CuAsO2 (P-1) by r2SCAN+D3(BJ) → bulk modulus 41 GPa
L12 TiCo3(311) surface, 6.4 Å slab by DFT-r2SCAN (remark: doubtful) → density of states within about 0.2 eV of the Fermi level 0.743 states/eV per atom, spin polarisation near the Fermi level -60.07 %, largest spin moment on one atom 1.892 μB
ZrWN2 (P-6) by PET-MAD-S 1.6 (machine-learned potential) → volume 11.8 Å³/atom
ordered Sn0.6Si0.4 (Imma) by DFT-HSE06 → computed band gap 0.00 eV